The (001) surface of orthorhombic Au5 Cu6 Zn1 (Immm) (5.9-Å-thick slab) was studied in DFT-HSE06 (remark: doubtful), where its DOS near EF (about ±0.2 eV) equals 0.308 states/eV per atom.
SrCuIn3 (I4mm) was studied in MACE-MPA-0 (machine-learned potential), where its elastic stiffness constant C44 equals 25.39 GPa, its νH equals 0.303, its polycrystalline longitudinal elastic wave velocity vl equals 3.302 km s⁻¹, its transverse acoustic velocity vT in polycrystalline form equals 1.755 km s⁻¹ and its Debye temperature (elastic) equals 198.2 K.
Within r2SCAN+rVV10, Ti2CoNi2Si4 (P3m1) is found to have a DOS near EF (about ±0.2 eV) of 0.281 states/eV per atom.
orthorhombic Mo6 Ti1 (Fmmm) was studied in r2SCAN+SOC, where its calculated bandgap equals 0.00 eV.
The (110) surface of tetragonal Ir1 Nb5 Rh4 (P4/mmm) (4.0-Å-thick slab) was studied in DFT-PBEsol, where its work function φ equals 4.31 eV.
tetragonal Au2 Sn1 Sr3 (P4/mmm) was studied in DFT-r2SCAN, where its cell volume per atom equals 29.3 Å3/atom.
Within DFT-r2SCAN, the neutral Sr vacancy (6-fold site) in rhombohedral Hf1 O6 Sr4 (R-3c) (44-atom supercell, elemental reference states) is found to have an energy of formation of 7.06 eV.
Within r2SCAN+D3(BJ), triclinic Hf1 S2 Se1 Sn1 Te1 (P1) is found to have a DOS near EF (about ±0.4 eV) of 0.202 states/eV per atom and an alloy formation enthalpy from the Pm parent compounds Hf2S2SeTe and Sn2S2SeTe of 32.98 meV/atom.